Computed values

1. Ba-substituted perovskite SrTiO₃ (3 Ba on Sr sites per 4 formula units), lowest arrangement found, (001) film at +3% biaxial strain, space group Pmm2, pseudocubic axes a ≤ b: r²SCAN+rVV10 (remark: not checked against measurements; for one orientation of the dopants; the cell is polar, so this may be a frozen ferroelectric's response; omits the quantum motion that keeps real SrTiO3 non-polar; includes local shifts around the defects) P_ion (formal charges) 32.1 μC/cm²
2. Al3Sc [Pm-3m], free-standing 0.65 nm diameter [100] nanowire, 8 atoms per repeat, as Al6Sc2: DFT-r2SCAN average change in bond distances from the unrelaxed bulk cut to the optimized geometry -2.3 %, largest center-to-center distance between atoms across the nanowire 5.3 Å
3. gas-phase reaction AlEt3(PH3) → AlEt3 + PH3: a collision-limit estimate on ωB97M(2)//PBE0-D3(BJ) (remark: not checked against measurements; at the collision or kT/h limit) log10 of an upper bound on the high-pressure rate constant in s⁻¹ at 300 °C 13.1, log10 of an upper bound on the high-pressure rate constant in s⁻¹ at 400 °C 13.1
4. SiGe (space group F-43m) doped with 3.7×10²⁰ cm⁻³ Ga occupying 1.56% of the Ge sublattice, ordered alloy, neutral dopants in a periodic supercell, undoped r2SCAN lattice parameters, without SOC: LAK on r²SCAN geometries (remark: the same calculation in HSE06 missed its lab check) optical effective mass m*_opt (undoped host, rigid bands, same hole concentration) 0.314 m0, unscreened plasma energy Ep for an equal density of holes in the frozen band structure of the undoped crystal 1.27 eV
5. amorphous InGaZnO₄ with a low mass density of 5.53 g cm⁻³, O atom (bonded to 2 In and 1 Ga; 3.95 Å from the defect) at an O vacancy (charge +2; the missing O was bonded to 3 In and 1 Zn; nearest metals In at 2.2 Å, In at 2.4 Å, In at 2.8 Å, In at 3.3 Å and Zn at 3.5 Å): LAK on r²SCAN geometries (remark: such values missed their lab check; a learned potential made the glass; includes a lasting rearrangement of the glass) ¹⁷O NMR quadrupolar coupling parameter C_Q 4.64 MHz
6. In-Ga-Zn oxide (amorphous, 5:1:3 metal atomic ratio), Zn atom (bonded to 4 O; 2.95 Å from the defect) at an O vacancy holding one H (charge +1; as H on metal; the missing O was bonded to 1 Ga and 2 Zn; nearest metals Ga at 1.8 Å, Zn at 2.0 Å, Zn at 2.3 Å, Zn at 2.9 Å and Zn at 3.2 Å): LAK on r²SCAN geometries (remark: such values missed their lab check; a learned potential made the glass) nuclear quadrupole coupling constant C_Q of ⁶⁷Zn 25.8 MHz
7. transition state in the aqueous cleavage of the Ge-H bond of GeH(GeH3)2-H (a cluster model of germanium) by H3PO4, 3 further explicit waters, etchant at 1 mol/L, direct path with no adduct; at this point: Ge-O forms, Ge-H breaks and 3 H transfers: B3LYP-D4/C-PCM Ge–H distance to the leaving group 1.799 Å, imaginary frequency magnitude 727 cm⁻¹, r(Ge–O, forming) 2.270 Å, angle of the bond being formed to the leaving-group bond 171 deg
8. OH-terminated amorphous SiO₂ (4.1 OH nm⁻²), band of the C-H stretch of CH2 bonded to C and N (the higher in wavenumber of 2 such; one mode per cell) at the reacting site before the step O-H* + O-Hf(NEtMe)3* → (O)2Hf(NEtMe)2* + HNEtMe (earlier: Hf(NEtMe)4 binds at O-H and loses NEtMe as HNEtMe), in-plane cell area of 1.5 nm²: DFT-PBEsol (remark: such values missed their lab check in r2SCAN+rVV10; one small patch, and a learned potential made the glass) wave number (harmonic) 2911 cm⁻¹
9. F/Si(100)-(2×1) (1 ML, one F per dimer atom), F atom (bonded to Si of the surface; one of 2 alike) of reacted F2 (split into 2 × F (on Si)), surface concentration Γ = 0.85 nm⁻²: HSE06 ΔSCF on r²SCAN+rVV10 geometries (remark: other products may be lower) F 1s XPS peak position on a binding-energy scale zeroed at the adsorbate-free surface's vacuum level and calibrated with one measured line 692.07 eV
10. reaction Ni(tmeda)Cl2* + Si* → Ni(tmeda)Cl* + SiCl* on Si-terminated NiSi2(111), tmeda: tetramethylethylenediamine: optB88-vdW//rev-vdW-DF2 (remark: this method puts whole depositions too far uphill) reaction energy E_rxn, non-interacting separate adsorbates -1.08 eV
11. C40 NbSi2(0001) / 7 atomic planes of N-terminated rock-salt TiN(111) / C40 NbSi2(0001) junction, bottom-up layer order, 3:7:3 surface meshes in the common cell, largest strain 3.3%, in-plane misorientation of close-packed rows 17° between layers 1 and 2 and 17° between layers 2 and 3: DFT-r2SCAN (remark: this method missed its lab check; an idealized interface) W_adh of the upper NbSi₂ on TiN 2.65 J/m²
12. aqueous half-reaction [VOF3(HF)(H2O)] + H⁺ + e⁻ ⇌ [VF4(H2O)2]: ωB97M-V/C-PCM//B3LYP-D4 with no outer waters (remark: the same calculation in ωB97M-V/SMD missed its lab check) E° vs SHE 1.38 V
13. AuAl2 [Fm-3m], fluorite-type structure, in tension along [110], other stresses relaxed: DFT-PBEsol (remark: not checked against measurements) nominal tensile strain at the stress maximum 22.5 %
14. F₂ adsorbed on amorphous Si₃N₄ with 4.3 NH₂ and 4.3 NH per nm², coverage 0.86 per nm², reacted: split into 2 × F (on Si), 1 F-F bond opened: rev-vdW-DF2//r²SCAN+rVV10 (remark: not checked against measurements; one small patch, and a learned potential made the glass; the surface is metastable, as it has a lower form) reactive chemisorption energy, gas-phase reference (negative = exothermic) -5.39 eV
15. an isolated pair of neutral Sc and W atoms, lowest electronic state found, classical scattering by the repulsive part of the potential, by centre-of-mass energy: scalar-relativistic PBE0 (remark: not checked against measurements) momentum-transfer cross section at 100 eV 4.06 Å², momentum-transfer cross section at 300 eV 2.61 Å², momentum-transfer cross section at 1000 eV 1.47 Å², momentum-transfer cross section at 3000 eV 0.779 Å²
16. D022 NbPd₃ [I4/mmm]: DFT-PBEsol (remark: not checked against measurements) total EPC strength λ 0.233, electron–phonon transport coupling parameter λtr for current along a 0.229, λtr,c 0.221, ω_log 17.7 meV